Computed values

| crystal | symmetry | method | conduction-band effective mass along c [mₑ] | m_e* along b [mₑ] | electron mass parallel to the a-axis [mₑ] |
|---|---|---|---|---|---|
| Mg2TaN3 | Cmc21 | r2SCAN | 0.45 | 2.1 | 3.0 |